Crystal & Symmetry & Case & Method & Remark & Result \\
\hline
NbB$_{4}$ & C2/m & - & PBEsol & doubtful: it relaxed to a cell whose proportions differ from the given one's by over 8% & DOS near E$_{F}$ (about ±0.4 eV) 0.280 states/eV per atom; maximum zone-centre vibrational frequency of the computational cell 815.5 1/cm \\
TaN & Pm$\bar{3}$m & - & PBEsol & - & DOS near E$_{F}$ (about ±0.4 eV) 0.656 states/eV per atom; maximum zone-centre vibrational frequency of the computational cell 664.4 1/cm \\
CaMgRh2N2 & P4/mmm & - & HSEsol & - & DOS near E$_{F}$ (about ±0.4 eV) 0.364 states/eV per atom; maximum zone-centre vibrational frequency of the computational cell 863.9 1/cm \\
ZrAgGa & Amm2 & - & WC & - & DOS near E$_{F}$ (about ±0.4 eV) 0.638 states/eV per atom \\
WAuSe4 & P2/m & on the lattice of CrAuSe4 & HSE03 & - & DOS near E$_{F}$ (about ±0.4 eV) 0.361 states/eV per atom \\
Mg$_{2}$CoZn$_{2}$Cu & C2/m & - & r2SCAN+rVV10 & - & DOS near E$_{F}$ (about ±0.4 eV) 0.431 states/eV per atom; Mg$_{2}$CoZn$_{3}$–Mg$_{2}$CoCu$_{3}$ mixing energy (R$\bar{3}$m endmembers as reference) -28.95 meV per atom \\
LaInGe2 & P-3m1 & - & HSE06 & - & DOS near E$_{F}$ (about ±0.4 eV) 0.295 states/eV per atom; maximum zone-centre vibrational frequency of the computational cell 198.0 1/cm \\
Al$_{6}$N$_{4}$PAs & P3m1 & in the unit cell of Ga$_{6}$N$_{4}$PAs & HSE06 & - & DOS near E$_{F}$ (about ±0.4 eV) 0.041 states/eV per atom \\
SrAu2AgZn2 & C2/m & - & PBEsol & - & DOS near E$_{F}$ (about ±0.4 eV) 0.352 states/eV per atom \\
IrNiGe$_{4}$ & P4/mmm & - & HSE06 & - & DOS near E$_{F}$ (about ±0.4 eV) 0.227 states/eV per atom; maximum zone-centre vibrational frequency of the computational cell 245.9 1/cm \\
TiCrSe$_{2}$ & P$\bar{3}$1m & - & TM & doubtful & DOS near E$_{F}$ (about ±0.4 eV) 0.685 states/eV per atom; spin polarization P close to the Fermi level -9.59 %; highest spin moment of any atom 3.381 Bohr magnetons \\
CdAlSbO & Cm & - & HISS & - & DOS near E$_{F}$ (about ±0.4 eV) 0.099 states/eV per atom \\
ordered Ta$_{0.5}$Nb$_{0.5}$N & Amm2 & - & LDA & - & DOS near E$_{F}$ (about ±0.4 eV) 0.202 states/eV per atom \\
Ta2MoWS8 & P1 & - & r2SCAN & doubtful: the cells may differ in a second way, such as a distortion that only some of them made, so their differences needn't come from the stated change & DOS near E$_{F}$ (about ±0.4 eV) 0.395 states/eV per atom \\
Au4Ag2ZnCd & I4/mmm & - & WC & - & DOS near E$_{F}$ (about ±0.4 eV) 0.291 states/eV per atom \\
HfNbO4 & I41md & - & PBEsol & - & DOS near E$_{F}$ (about ±0.4 eV) 0.506 states/eV per atom \\